Calculated properties

Sn3Zn3Se4Te2 (P3m1) by HSE06 (remark: doubtful: so small a gap may close between the k-points) → calculated band gap 0.02 eV
MgFeO2 (P4/mmm) by TM → net magnetic moment 1.00 μB per atom
OCl2 (I41/amd) by EV93 → mean electron effective mass 1.31 electron masses
Sr3Ca3Zn2 (Pmmm) by BEEF-vdW (remark: doubtful: it includes the strain energy of another functional's geometry) → formation energy -0.11 eV per atom
orthorhombic C8H4Cr2O8P2 (Cmce) by r²SCAN (remark: doubtful) → hole mass (harmonic mean over directions) 5.330 m_e
trigonal AlSiSb (P3m1), +3% biaxial strain parallel to (11-20) by r²SCAN → volume 27.5 Å³ per atom
Be4MgTe5 (I-4m2), on the lattice of Be4CdTe5 by HSE06 (remark: doubtful) → mean electron effective mass 0.36 electron masses
Rb2PbI4 (C2/m) by HSE06 → formation energy -1.31 eV per atom